compound, space group, case, theory, ΔE_f [eV/atom]
K3Cu4F13, I4/mmm, -, r²SCAN, -2.1
ordered GeSe0.5S0.5, "Pmn2_1, No. 31", -, r²SCAN+rVV10, -0.2
RuLaC, "P4/nmm, No. 129", non-spin-polarized, GGA-PBE, 0.0
Ac3Fr2SbPo4, "R-3m, No. 166", -, r²SCAN+rVV10, -1.5
TiBeK2O4, "C222_1, No. 20", -, r²SCAN, -2.7
ZrGeTe, "P4/nmm, No. 129", non-spin-polarized, GGA-PBE, -0.8
Co3Mn, "Fm-3m, No. 225", -, r²SCAN, -0.1
ordered Ta0.5Nb0.5Bi, "P4mm, No. 99", -, GGA-PBE, 0.1
RhLiB, "Fddd, No. 70", -, r²SCAN, -0.4
Mn4KPCl6, "F-43m, No. 216", -, r²SCAN+U, -1.4
Zr3YTlS8, "R-3m, No. 166", -, r²SCAN+rVV10, -1.8
CdIn2Se4, P-42m, -, r²SCAN+rVV10, -0.7